Crystal, Symmetry, System, Theory, Result
Hf4NiGa, P4/mcc, (211) surface, the study of adsorption in HSE06+D4 (starting from r²SCAN's structures), E_ads of CO (HSE06+D4) -4.03 eV
Ce2BiN, P4/nmm, -, r²SCAN+rVV10, formation energy per atom -1.45 eV atom⁻¹
In3Te2Se, I4/mmm, -, r²SCAN+rVV10, compression modulus 51 GPa
NaLi2AsO4, Pmn21, -, DFT (r2SCAN), mean atomic volume 11.4 A^3/atom